First-principles data

Hf2OsIn (P4/mmm), at the lattice parameters of Hf2FeIn by PBEsol (remark: doubtful) → mean Fermi velocity 3.017 10⁵ m/s
VPt3 (Pm-3m), ε_biax = +1% in the (001) plane by r2SCAN (remark: doubtful) → mean Fermi velocity 2.922 10⁵ m/s
L12 Pt3Ag (Pm-3m), +0.5% axial strain in the [110] direction by PBEsol → mean Fermi velocity 4.320 10⁵ m/s, energy relative to the unstrained cell 0.169 meV/atom, uniaxial stress, positive in tension 0.877 GPa
ordered Mg0.5Cd0.5Ag (P4/mmm) by rMGGAC (remark: doubtful) → mean Fermi velocity 12.54 10⁵ m/s
L12 Ni3Sn (Pm-3m), -2.4% uniaxial strain along [001] by LDA → mean Fermi velocity 1.514 10⁵ m/s
Sr2CoGe (R3m), -2% axial strain in the [0001] direction by PBEsol (remark: doubtful) → mean Fermi velocity 2.560 10⁵ m/s
L12 Cu3Ag (Pm-3m) by PBEsol (remark: doubtful) → mean Fermi velocity 8.434 10⁵ m/s
cubic cobalt monoxide (Fm-3m) by PBEsol (remark: not the ground state) → mean Fermi velocity 1.323 10⁵ m/s, spin polarisation near the Fermi level -69.53 %, largest spin moment on one atom 2.365 μB; vs measured: ordered moment 3.8 μB (rock salt, for Co)
AuNiAl2 (P3m1) by PBEsol (remark: doubtful) → mean Fermi velocity 5.916 10⁵ m/s
SiPd2 (I4/mmm), +1.12% shear strain between [100] and [001] by SCAN (remark: doubtful) → mean Fermi velocity 8.268 10⁵ m/s
IrS2 (iridium(IV) sulfide) (R-3m) by rev-vdW-DF2 → mean Fermi velocity 2.754 10⁵ m/s
Ni2CuGa (P4/mmm), at the lattice parameters of Ni2CuSn by TPSS (remark: doubtful) → mean Fermi velocity 3.061 10⁵ m/s
BaPdAs (P-6m2) by PBEsol → mean Fermi velocity 4.325 10⁵ m/s, shear modulus (Hill average) 26.18 GPa, Young's modulus (Hill average) 69.59 GPa, elastic constant C11 122.4 GPa, elastic constant C12 76.94 GPa, elastic constant C13 36.23 GPa
GaAlNBi (P3m1) by r2SCAN (remark: doubtful) → mean Fermi velocity 8.811 10⁵ m/s
NbAu2 (P6/mmm), ε_biax = +2% in the (0001) plane by WC (remark: doubtful) → mean Fermi velocity 5.336 10⁵ m/s
AuAgIn2 (P3m1), at a pressure of 2 GPa by TPSS (remark: doubtful) → mean Fermi velocity 9.596 10⁵ m/s
Nb3Al (triniobium aluminide) (P4/mmm) by WC (remark: doubtful) → mean Fermi velocity 3.329 10⁵ m/s
VPd3 (Pm-3m), +3% uniaxial strain along [001] by LDA (remark: doubtful) → mean Fermi velocity 2.004 10⁵ m/s
L12 TiPt3 (Pm-3m) by TPSS → mean Fermi velocity 2.381 10⁵ m/s
CuAg (Pmma), at the lattice parameters of AgAu by HSE06 (remark: doubtful) → mean Fermi velocity 12.94 10⁵ m/s
Au2CuIn (P4/mmm), at the lattice parameters of Ni2CuIn by MGGAC (remark: doubtful) → mean Fermi velocity 13.43 10⁵ m/s
HfSiC2 (Pmm2) by LDA (remark: doubtful) → mean Fermi velocity 5.831 10⁵ m/s
RuSi (P63/mmc) by PBEsol (remark: doubtful) → mean Fermi velocity 2.459 10⁵ m/s
FeIrCuZn (F-43m) by optB88-vdW → mean Fermi velocity 3.163 10⁵ m/s, spin polarisation near the Fermi level -57.34 %, largest spin moment on one atom 2.821 μB
LaHg2Tl (Fm-3m) by PBEsol → mean Fermi velocity 5.860 10⁵ m/s, shear modulus (Hill average) 14.46 GPa, Young's modulus (Hill average) 40.18 GPa, elastic constant C11 69.12 GPa, elastic constant C12 56.57 GPa, elastic constant C44 25.01 GPa
ordered InP0.5Sb0.5 (P-4m2), at a pressure of 1.5 GPa by vdW-DF3-opt2 → mean Fermi velocity 9.649 10⁵ m/s
FePtNi2 (P4/mmm) by v2-sregTM (remark: doubtful) → mean Fermi velocity 3.248 10⁵ m/s
TaRu (Cmcm), at the lattice parameters of TaCu by OFR2 (remark: doubtful) → mean Fermi velocity 3.536 10⁵ m/s
FeCoPtNi (Pmmm), ε_biax = -0.5% in the (001) plane by PBEsol (remark: doubtful) → mean Fermi velocity 3.601 10⁵ m/s
gamma-CuTi-type TiAg, -0.8% axial strain in the [110] direction by LAK (remark: doubtful) → mean Fermi velocity 4.468 10⁵ m/s
α-Ti (P63/mmc) by HSE06 → mean Fermi velocity 4.775 10⁵ m/s
Fe3Ir (P4/mmm), +3.6% (001) biaxial strain, out-of-plane dimension fixed by r2SCAN (remark: doubtful) → mean Fermi velocity 4.310 10⁵ m/s